Calculated properties

At the r²SCAN level, a film with its surfaces parallel to the (10-10) planes of FeGa2Al6 (around 12 Å in thickness, indices relative to the ordered structure's axes, outermost Al exchanged for Zr) (remark: doubtful) shows a work function φ of 4.02 eV. According to r²SCAN, a (001)-oriented orthorhombic perovskite CaRuO3 surface (5.3 Å thick film) has a work function φ of 4.03 eV.